{"formula": "pyrochlore Sc2Si2O7", "case": "compare: structure", "xc": "PBEsol against the same structure relaxed again", "relative energy ΔE_PBEsol referenced to the lower-energy structure reported for the trial [meV per atom]": 19}
{"formula": "Cu6Ge4Si6P12S", "sg": "I-43m", "xc": "r²SCAN+rVV10", "average volume per atom [Å^3/atom]": 17.6}
{"formula": "TiV2Ru2 (001) surface", "sg": "I4/mmm", "xc": "DFT (r2SCAN)", "surface energy γ [J/m^2]": 2.99}
{"formula": "SrAl2C2", "sg": "Fddd", "xc": "DFT (r2SCAN)", "magnetic moment per atom [μB per atom]": 0.00}
{"formula": "Sr11GdBi11Cu12MgS36 (101) surface", "sg": "Pm", "xc": "DFT (r2SCAN)", "surface energy γ [J/m^2]": 0.44}
{"formula": "Sr3LaZnRuO8", "sg": "Amm2", "xc": "hybrid DFT (HSE06)", "calculated band gap [eV]": 2.54}
{"formula": "Re9Al8Si10", "sg": "I4mm", "xc": "DFT (PBEsol)", "heat of formation [eV atom⁻¹]": -0.49}
{"formula": "PbSi17O36", "sg": "I-4", "xc": "hybrid DFT (HSE06)", "calculated band gap [eV]": 4.69}